Calculated properties

amorphous InZnO_x (In/Zn = 1/2), O atom (neighbours Zn at 1.95 Å (which has 4 O), Zn at 2.03 Å (5 O), In at 2.11 Å (4 O), In at 2.23 Å (6 O); 3.04 Å from the defect) at an O vacancy (charge +1; the missing O was bonded to 2 In and 2 Zn; nearest metals In at 2.0 Å, Zn at 2.3 Å, Zn at 2.5 Å, In at 2.7 Å and Zn at 3.2 Å); HSE06 on r2SCAN geometries (remark: a learned potential made the glass; it may ionize in a larger cell; this form is never the stable one in HSE06); spin-up minus spin-down s-electron count in the atomic PAW sphere: 0.007 electrons; p-electron spin moment of the atom within its PAW sphere: 0.057 electrons
amorphous Ga-Zn oxide (Ga:Zn = 1:1), H atom (neighbours Ga at 1.61 Å (which has 3 O), Zn at 1.68 Å (3 O); nearest O at 2.57 and 2.73 Å) at an O vacancy holding one H (charge 0; as H on metal; the missing O was bonded to 2 Ga and 1 Zn; nearest metals Ga at 1.6 Å, Ga at 2.0 Å, Zn at 2.2 Å, Ga at 3.3 Å and Ga at 3.5 Å); LAK on r2SCAN geometries (remark: a learned potential made the glass; it may ionize in a larger cell; this form is never the stable one in HSE06); spin-up minus spin-down s-electron count in the atomic PAW sphere: 0.019 electrons
non-crystalline InGaZnO4, Ga atom (neighbours O at 1.84, 1.84 and 1.88 Å; nearest metal Zn at 2.93 Å; 1.91 Å from the defect) with the most spin in its sphere at an O vacancy (charge +1; the missing O was bonded to 1 In, 1 Ga and 2 Zn; nearest metals Ga at 1.9 Å, Zn at 2.3 Å, In at 2.4 Å, Zn at 2.4 Å and In at 3.6 Å); DFT (r2SCAN) (remark: a learned potential made the glass; it may ionize in a larger cell; this form is never the stable one in HSE06); spin-up minus spin-down s-electron count in the atomic PAW sphere: 0.122 electrons; p-electron spin moment of the atom within its PAW sphere: 0.110 electrons; d component of the site-projected spin magnetisation (PAW sphere): 0.003 electrons
amorphous InGaO_x (In/Ga = 1/2), O atom (neighbours Ga at 1.82 Å (which has 4 O), Ga at 1.88 Å (4 O), In at 2.15 Å (4 O); 2.87 Å from the defect) at an O vacancy (charge +1; the missing O was bonded to 1 In and 3 Ga; nearest metals In at 2.0 Å, Ga at 2.1 Å, Ga at 2.2 Å, Ga at 2.4 Å and Ga at 3.1 Å); DFT (r2SCAN) (remark: a learned potential made the glass; this form is never the stable one in HSE06); spin-up minus spin-down s-electron count in the atomic PAW sphere: 0.012 electrons; p-electron spin moment of the atom within its PAW sphere: 0.058 electrons
amorphous InZnO_x (In/Zn = 1/1), In atom (neighbours O at 2.05, 2.06, 2.14, 2.23 and 2.25 Å; nearest metal Zn at 3.09 Å; 4.46 Å from the defect) at an O vacancy holding two H (charge +1; as two H on metals; the missing O was bonded to 2 In and 1 Zn; nearest metals Zn at 1.8 Å, In at 2.1 Å, In at 2.2 Å, In at 3.2 Å and In at 3.4 Å); DFT (r2SCAN) (remark: a learned potential made the glass; the structure isn't a minimum in HSE06; this form is never the stable one in HSE06); spin-up minus spin-down s-electron count in the atomic PAW sphere: -0.001 electrons; p-electron spin moment of the atom within its PAW sphere: -0.001 electrons; d component of the site-projected spin magnetisation (PAW sphere): 0.001 electrons
amorphous In-Ga-Zn oxide (In:Ga:Zn = 2:1:2), O atom (neighbours Ga at 1.97 Å (which has 5 O), Ga at 2.07 Å (4 O), Zn at 2.14 Å (4 O), In at 2.14 Å (4 O); 2.35 Å from the defect) with the most spin in its sphere at an O vacancy (charge +1; the missing O was bonded to 1 In, 1 Ga and 1 Zn; nearest metals Ga at 1.7 Å, Zn at 1.9 Å, In at 2.1 Å, Zn at 3.3 Å and In at 3.4 Å); HSE06 on r2SCAN geometries (remark: a learned potential made the glass; this form is never the stable one in HSE06); spin-up minus spin-down s-electron count in the atomic PAW sphere: 0.012 electrons; p-electron spin moment of the atom within its PAW sphere: 0.078 electrons
amorphous GaZnO_x (Ga/Zn = 2/1), Zn atom (neighbours O at 1.91, 1.95, 1.97 and 2.07 Å; nearest metal Ga at 2.98 Å; 3.6 Å from the defect) at an O vacancy holding one H (charge 0; as H on metal; the missing O was bonded to 2 Ga and 1 Zn; nearest metals Zn at 1.6 Å, Ga at 1.9 Å, Ga at 2.2 Å, Zn at 3.3 Å and Zn at 3.6 Å); DFT (r2SCAN) (remark: a learned potential made the glass; this form is never the stable one in HSE06); spin-up minus spin-down s-electron count in the atomic PAW sphere: -0.002 electrons; p-electron spin moment of the atom within its PAW sphere: -0.002 electrons; d component of the site-projected spin magnetisation (PAW sphere): 0.003 electrons
amorphous InZnO_x (In/Zn = 2/1), In atom (neighbours O at 2.02, 2.06, 2.07 and 2.09 Å; nearest metal Zn at 3.16 Å; 2.63 Å from the defect) at an O vacancy (charge +1; the missing O was bonded to 2 In and 2 Zn; nearest metals In at 1.8 Å, Zn at 2.3 Å, Zn at 2.6 Å, In at 2.6 Å and Zn at 3.3 Å); DFT (r2SCAN) (remark: a learned potential made the glass; it may ionize in a larger cell; this form is never the stable one in HSE06); spin-up minus spin-down s-electron count in the atomic PAW sphere: -0.001 electrons; p-electron spin moment of the atom within its PAW sphere: -0.002 electrons; d component of the site-projected spin magnetisation (PAW sphere): 0.000 electrons
amorphous In-Ga-Zn oxide (In:Ga:Zn = 5:1:6), O atom (neighbours In at 2.23 Å (which has 6 O), In at 2.36 Å (6 O), Zn at 2.38 Å (5 O), In at 2.39 Å (4 O), In at 2.40 Å (6 O); 2.5 Å from the defect) at an O vacancy (charge +1; the missing O was bonded to 2 In and 2 Zn; nearest metals In at 1.7 Å, In at 2.1 Å, Zn at 2.4 Å, Zn at 2.7 Å and Zn at 2.9 Å); DFT (r2SCAN) (remark: a learned potential made the glass; it may ionize in a larger cell; this form is never the stable one in HSE06); spin-up minus spin-down s-electron count in the atomic PAW sphere: 0.005 electrons; p-electron spin moment of the atom within its PAW sphere: 0.062 electrons
non-crystalline In–Ga–Zn oxide with [In]:[Ga]:[Zn] = 4:2:3, O atom (neighbours Zn at 1.90 Å (which has 4 O), In at 2.12 Å (5 O), In at 2.15 Å (5 O); 2.33 Å from the defect) at interstitial H (charge 0; as H on metal; nearest metals Zn at 1.7 Å, In at 2.4 Å, Zn at 3.0 Å, In at 3.2 Å and Zn at 3.2 Å); HSE06 on r2SCAN geometries (remark: a learned potential made the glass; the structure isn't a minimum in HSE06; this form is never the stable one in HSE06); spin-up minus spin-down s-electron count in the atomic PAW sphere: 0.007 electrons; p-electron spin moment of the atom within its PAW sphere: 0.139 electrons
amorphous Ga-Zn oxide (Ga:Zn = 5:1), O atom (neighbours Ga at 1.86 Å (which has 4 O), Ga at 1.93 Å (4 O), Zn at 2.11 Å (4 O); 2.71 Å from the defect) at an O vacancy (charge +1; the missing O was bonded to 3 Ga; nearest metals Ga at 1.9 Å, Ga at 2.1 Å, Ga at 2.2 Å, Zn at 2.9 Å and Ga at 3.0 Å); DFT (r2SCAN) (remark: a learned potential made the glass; it may ionize in a larger cell; this form is never the stable one in HSE06); spin-up minus spin-down s-electron count in the atomic PAW sphere: 0.015 electrons; p-electron spin moment of the atom within its PAW sphere: 0.044 electrons
amorphous In-Ga-Zn oxide (In:Ga:Zn = 1:1:2), Ga atom (neighbours O at 1.81, 1.83 and 1.87 Å; nearest metal Zn at 2.77 Å; 1.87 Å from the defect) with the most spin in its sphere at an O vacancy (charge +1; the missing O was bonded to 1 In, 1 Ga and 2 Zn; nearest metals Ga at 1.9 Å, Zn at 1.9 Å, In at 2.1 Å, Zn at 2.4 Å and In at 3.3 Å); LAK on r2SCAN geometries (remark: a learned potential made the glass; it may ionize in a larger cell; this form is never the stable one in HSE06); spin-up minus spin-down s-electron count in the atomic PAW sphere: 0.054 electrons; p-electron spin moment of the atom within its PAW sphere: 0.077 electrons; d component of the site-projected spin magnetisation (PAW sphere): 0.012 electrons
amorphous InZnO_x (In/Zn = 1/5), Zn atom (neighbours O at 1.89, 1.92 and 1.96 Å; nearest metal Zn at 2.75 Å; 1.67 Å from the defect) at an O vacancy (charge +1; the missing O was bonded to 1 In and 3 Zn; nearest metals Zn at 1.3 Å, Zn at 1.7 Å, Zn at 2.3 Å, In at 2.6 Å and Zn at 3.3 Å); DFT (r2SCAN) (remark: a learned potential made the glass; it may ionize in a larger cell; this form is never the stable one in HSE06); spin-up minus spin-down s-electron count in the atomic PAW sphere: 0.042 electrons; p-electron spin moment of the atom within its PAW sphere: 0.049 electrons; d component of the site-projected spin magnetisation (PAW sphere): 0.010 electrons
non-crystalline In–Ga–Zn oxide with [In]:[Ga]:[Zn] = 1:3:2, O atom (neighbours Ga at 1.85 Å (which has 3 O), Zn at 2.01 Å (4 O), In at 2.05 Å (4 O); 2.82 Å from the defect) at an O vacancy holding one H (charge 0; as H on metal; the missing O was bonded to 2 Ga and 1 Zn; nearest metals Ga at 1.7 Å, Zn at 2.0 Å, Ga at 2.8 Å, Ga at 3.3 Å and Ga at 3.3 Å); LAK on r2SCAN geometries (remark: a learned potential made the glass; it may ionize in a larger cell; this form is never the stable one in HSE06); spin-up minus spin-down s-electron count in the atomic PAW sphere: 0.008 electrons; p-electron spin moment of the atom within its PAW sphere: 0.108 electrons
amorphous In-Ga oxide (In:Ga = 2:1), O atom (neighbours Ga at 1.86 Å (which has 3 O), In at 2.09 Å (6 O), In at 2.29 Å (5 O), In at 2.37 Å (6 O); 2.78 Å from the defect) at an O vacancy (charge +1; the missing O was bonded to 1 In and 2 Ga; nearest metals Ga at 1.8 Å, Ga at 2.1 Å, In at 2.3 Å, In at 3.1 Å and In at 3.5 Å); LAK on r2SCAN geometries (remark: a learned potential made the glass; it may ionize in a larger cell; this form is never the stable one in HSE06); spin-up minus spin-down s-electron count in the atomic PAW sphere: 0.006 electrons; p-electron spin moment of the atom within its PAW sphere: 0.059 electrons
amorphous GaZnO_x (Ga/Zn = 1/2), Zn atom (neighbours O at 1.87, 1.94 and 1.95 Å; nearest metal Ga at 2.74 Å; 2.77 Å from the defect) at interstitial H (charge 0; as a hydroxyl; nearest metals Ga at 2.4 Å, Zn at 2.5 Å, Ga at 2.6 Å, Zn at 2.7 Å and Zn at 2.8 Å); DFT (r2SCAN) (remark: a learned potential made the glass; this form is never the stable one in HSE06); spin-up minus spin-down s-electron count in the atomic PAW sphere: 0.016 electrons; p-electron spin moment of the atom within its PAW sphere: 0.026 electrons; d component of the site-projected spin magnetisation (PAW sphere): 0.020 electrons